Calculated properties

Formula  System  Method  Remark  Total electron-impact ionization cross section Q<sub>ion</sub>(8 eV) [Å²]  Total electron-impact ionization cross section Q<sub>ion</sub>(10 eV) [Å²]  Total electron-impact ionization cross section Q<sub>ion</sub>(12 eV) [Å²]  Total electron-impact ionization cross section Q<sub>ion</sub>(15 eV) [Å²]  Total electron-impact ionization cross section Q<sub>ion</sub>(20 eV) [Å²]  Total electron-impact ionization cross section Q<sub>ion</sub>(30 eV) [Å²]
gaseous IrCp(PF3)  name: (cyclopentadienyl)(trifluorophosphine)iridium  binary-encounter-Bethe (BEB) theory on G0W0 levels//ωB97X-D3(BJ)  not checked against measurements; a ground state's spin is unsure  0.149  1.06  2.56  4.96  9.68  17.0
gaseous SbH(NEtMe)2  name: bis(ethylmethylamido)hydridoantimony  binary-encounter-Bethe (BEB) theory on Hartree-Fock orbitals with an ωB97M-V threshold  not checked against measurements  0.0712  0.596  1.62  3.85  9.27  17.4